r2SCAN+SOC predicts that the (100) surface plane of MnP-type iridium monosilicide (8.4 Å film) has a calculated bandgap of 0.0 eV.
LDA (VWN) gives Ni4Al3In [No. 229] a density of states within about 0.4 eV of the Fermi energy of 0.455 states/eV per atom.
DFT-PBEsol predicts that the (010) surface plane of ZrTiSi4 [No. 59] (5.4 Å film) has a density of states within about 0.2 eV of the Fermi energy of 0.480 states/eV per atom.
rigid-ion Morse (force field) gives TiSiO4 (titanium orthosilicate) [No. 3] a bulk elastic modulus of 18 GPa.
LAK gives the (001) surface plane of CsSbO2 [No. 15] (4.7 Å film) a CBM depth below vacuum of 1.8 eV.
DFT-PBE predicts that the (111) surface plane of fluorite-type cobalt disilicide [No. 225] (9.2 Å film) has a density of states within about 0.2 eV of the Fermi energy of 0.661 states/eV per atom.
HSE06@PBE predicts that In2AlGaSe2Te2 [Pm] has a calculated min. direct gap of 0.841 eV.
PET-OMat-S+D3(BJ) (machine-learned potential) predicts that a Ti(Sb) center (site 1 of 3) in BiSb3Se3Te3 [No. 8] (1 in 9) has a substitution energy E_sub of -1.4 eV.
SevenNet-0 (machine-learned potential) predicts that the (110) surface plane of anatase-type zirconia [No. 141] (4.2 Å film) has a surface energy of 1.6 J m⁻². When ZrO2 (monoclinic, P21/c) is measured, the mean surface energy is 3.4 J/m² (surface enthalpy, anhydrous surface, averaged over facets, calorimetry on nanoparticles).
vdW-DF-C09 gives an In(Ga) center in GaAl2N3 [No. 36] (1 in 4) a calculated energy gap between occupied and unoccupied states of 2.619 eV.
optB86b-vdW predicts that a (311) film of Al (aluminum) (about 11 Å thick, with In for the outermost Al) has a calculated bandgap of 0.0 eV.
DFT-PBE gives a V(O)^× center (next to 2 In, 1 Sc and 1 Zn) in ScZnInO4 [No. 74] (28-atom cell, from the pure elements) a formation energy E_f of 4.1 eV.